Calculations on monoclinic AgAuLa$_{4}$Sn$_{4}$ in #8 with PET-OMAD-S (machine-learned potential) yield a volume per atom of 27.2 Å³ per atom.